crystal  case  functional  remark  result
the aqueous cleavage of the In-O bond of InCl2(H2O)-OIn(OH)2(H2O) (a cluster model of In2O3) by acid hydrolysis with H3O⁺  3 further explicit waters, etchant at 1 mol/L, hydrolysis  ωB97M-V/SMD//B3LYP-D4  this method missed its lab check; includes the metal's uptake of water; the metal may hold too few waters; forms with a further bridge, which can be much lower, were left out  electronic energy of the pre-reaction complex with respect to the separated reactants -158.7 kJ mol⁻¹; E_el(TS) − ΣE_el(isolated reactants) for In–O cleavage -111.3 kJ mol⁻¹; product complex (PC) electronic energy relative to infinitely separated reactants -132.2 kJ mol⁻¹
Si–O cleavage reaction SiF3–OGa(OH)2(H2O) + F⁻ in water (gallium silicate cluster model)  explicit solvation by 3 further H2O, 1 mol dm⁻³ etchant, by an associative mechanism  ωB97M-V/SMD//B3LYP-D4  this method missed its lab check; includes the metal's uptake of water; the metal may hold too few waters; forms with a further bridge, which can be much lower, were left out  electronic energy of the pre-reaction complex with respect to the separated reactants -77.9 kJ mol⁻¹; relative electronic energy of TS1 (Si–F bond forming, separated reactants = 0) -75.2 kJ mol⁻¹; electronic energy of the first intermediate (adduct) relative to the separated reactants -117.3 kJ mol⁻¹; electronic energy ΔE of the second TS (transfer of H) measured from the separated reactants -96.3 kJ mol⁻¹; electronic energy ΔE of intermediate 2 (adduct) referenced to the free reactants -111.5 kJ mol⁻¹; electronic energy of TS3 (Si–O bond formation) relative to separated reactants -95.7 kJ mol⁻¹
wet-etch step in which aqueous OH⁻ breaks the Si-N bond of the SiCN cluster model SiF3-N(CH3)SiH3  explicit solvation by 3 further H2O, 1 mol dm⁻³ etchant, by an associative mechanism  ωB97M-V/SMD//B3LYP-D4  this method missed its lab check  electronic energy of the pre-reaction complex with respect to the separated reactants -26.4 kJ mol⁻¹; E_el(TS1) − E_el(separated reactants) for Si–O bond formation with H transfer -23.3 kJ mol⁻¹; electronic energy of the first intermediate (adduct) relative to the separated reactants -152.2 kJ mol⁻¹; electronic energy ΔE of the second TS (transfer of H) measured from the separated reactants -87.0 kJ mol⁻¹; electronic energy ΔE of intermediate 2 (adduct) referenced to the free reactants -96.8 kJ mol⁻¹; electronic energy of the third transition state (hydrogen transfer) with respect to the separated reactants -96.0 kJ mol⁻¹
H3O⁺-assisted cleavage of the Ge–Si bond by HF in water for the Ge(SiH3)2(OH)-SiH3 cluster model of SiGe  3 more waters included explicitly, 1 mol dm⁻³ etchant with its components already associated, proceeds directly with no adduct  ωB97M-V/SMD//B3LYP-D4  this method missed its lab check  electronic energy of the pre-reaction complex with respect to the separated reactants -52.4 kJ mol⁻¹; ΔE_el of the TS relative to the separated reactants, concerted Ge-F formation, Ge-Si breaking and 2 H transfers 111.3 kJ mol⁻¹; product complex (PC) electronic energy relative to infinitely separated reactants -75.3 kJ mol⁻¹
wet-etch step in which liquid water breaks the Si-H bond of the silicon model cluster Si(SiH3)3-H  no-adduct direct mechanism, +1 explicit H2O, neat water  ωB97M-V/SMD//B3LYP-D4  this method missed its lab check  electronic energy of the pre-reaction complex with respect to the separated reactants -14.6 kJ mol⁻¹; TS ΔE_el vs. isolated reactants (Si-O forming, Si-H breaking, 2 H transfers) 139.6 kJ mol⁻¹; product complex (PC) electronic energy relative to infinitely separated reactants -34.8 kJ mol⁻¹
H3PO4-mediated In–O bond scission in the In2O3 model cluster InCl2(H2O)-OIn(OH)2(H2O) in water  1 M etchant, 3 more waters treated explicitly, bond from the metal to the incoming group forms first  ωB97M-V/SMD//B3LYP-D4  this method missed its lab check; includes the metal's uptake of water; the metal may hold too few waters; forms with a further bridge, which can be much lower, were left out  electronic energy of the pre-reaction complex with respect to the separated reactants -149.7 kJ mol⁻¹; E_el(TS1) − E_el(separated reactants) for In–O bond formation with H transfer -152.1 kJ mol⁻¹; ΔE_elec (separated reactants → INT, bond intact, new metal-bound group other than H2O) -187.2 kJ mol⁻¹; ΔE(TS2, In–O cleavage + H transfer) vs. separated reactants -151.1 kJ mol⁻¹; product complex (PC) electronic energy relative to infinitely separated reactants -172.1 kJ mol⁻¹
reaction in which H2SO5 in water oxidizes the germanium–silicon bond of the SiGe model cluster GeH2(OH)-SiH3  3 additional explicit water molecules, 1 M preassociated etchant, stepwise oxidation  ωB97M-V/SMD//B3LYP-D4  this method missed its lab check  electronic energy of the pre-reaction complex with respect to the separated reactants -44.3 kJ mol⁻¹; electronic energy of TS1 (Si–O bond formation and 2 H transfers) relative to the separated reactants 16.5 kJ mol⁻¹; electronic energy of the intermediate before bond cleavage, relative to separated reactants 12.9 kJ mol⁻¹; electronic energy of the second transition state relative to the separated reactants (Ge-O forms, Ge-Si breaks, O-O breaks and H transfer) 24.0 kJ/mol; product complex (PC) electronic energy relative to infinitely separated reactants -510.6 kJ mol⁻¹
aqueous-phase Si-C oxidation of SiF3-CH2SiH3 (cluster model of either SiC or SiCO) by HO2⁻  multistep oxidation in 1 M etchant with 3 extra explicit solvent waters  ωB97M-V/SMD//B3LYP-D4  this method missed its lab check  electronic energy of the pre-reaction complex with respect to the separated reactants -27.2 kJ mol⁻¹; electronic energy of the first intermediate (adduct) relative to the separated reactants -102.8 kJ mol⁻¹; relative electronic energy of TS2 (Si–O bond forming, separated reactants = 0) -78.3 kJ mol⁻¹; electronic energy ΔE of intermediate 2 (adduct) referenced to the free reactants -83.5 kJ mol⁻¹; product complex (PC) electronic energy relative to infinitely separated reactants -434.3 kJ mol⁻¹
HF/HCl etching of the Si–O bond of Si(OH)2–O in the cyclic cluster Si(OH)2O(SiH2O) modelling strained SiO2, in aqueous solution  reactants plus 3 explicit H2O, preformed etchant complex conc. 1 M, associative mechanism  ωB97M-V/SMD//B3LYP-D4  this method missed its lab check  electronic energy of the pre-reaction complex with respect to the separated reactants -50.1 kJ mol⁻¹; relative electronic energy of TS1 (Si–F bond forming, separated reactants = 0) -35.1 kJ mol⁻¹; product complex (PC) electronic energy relative to infinitely separated reactants -178.5 kJ mol⁻¹
Si–O bond cleavage in Si(OSiH3)(OH)F-OSiH3 (SiO2 cluster model) by HF with H3PO4 in aqueous solution  reactants plus 3 explicit H2O, preformed etchant complex conc. 1 M, associative mechanism  ωB97M-V/SMD//B3LYP-D4  this method missed its lab check  electronic energy of the pre-reaction complex with respect to the separated reactants -39.9 kJ mol⁻¹; E_el(TS1) − E_el(separated reactants) for Si–F bond formation with H transfer -19.5 kJ mol⁻¹; electronic energy ΔE of the second TS (transfer of H) measured from the separated reactants -27.2 kJ mol⁻¹; electronic energy ΔE of intermediate 2 (adduct) referenced to the free reactants -38.2 kJ mol⁻¹; electronic energy ΔE of the third TS (rupture of the Si–O bond) measured from the isolated reactants -33.2 kJ mol⁻¹; product complex (PC) electronic energy relative to infinitely separated reactants -48.4 kJ mol⁻¹
HCl-mediated Hf–O bond scission in the HfO2 model cluster HfF3-OHf(OH)3 in water  with 3 extra waters treated explicitly, 1 mol L⁻¹ preassembled etchant, metal first coordinates the incoming group  ωB97M-V/SMD//B3LYP-D4  this method missed its lab check; includes the metal's uptake of water; the metal may hold too few waters; forms with a further bridge, which can be much lower, were left out  electronic energy of the pre-reaction complex with respect to the separated reactants -203.6 kJ mol⁻¹; relative electronic energy of TS1 (Hf–Cl bond forming, separated reactants = 0) -177.8 kJ mol⁻¹; ΔE_elec (separated reactants → INT, bond intact, new metal-bound group other than H2O) -231.4 kJ mol⁻¹; second-step (Hf–O bond scission) transition-state electronic energy relative to the reactants at infinite separation -164.3 kJ mol⁻¹; product complex (PC) electronic energy relative to infinitely separated reactants -181.5 kJ mol⁻¹
HF together with H3O⁺ cleaving the Si–H bond of SiH2(SiH3)–H in water, a silicon cluster model  3 more waters included explicitly, 1 mol dm⁻³ etchant with its components already associated, proceeds directly with no adduct  ωB97M-V/SMD//B3LYP-D4  this method missed its lab check  electronic energy of the pre-reaction complex with respect to the separated reactants -15.5 kJ mol⁻¹; TS ΔE_el vs. isolated reactants (Si-F forming, Si-H breaking, 3 H transfers) 45.8 kJ mol⁻¹; product complex (PC) electronic energy relative to infinitely separated reactants -77.6 kJ mol⁻¹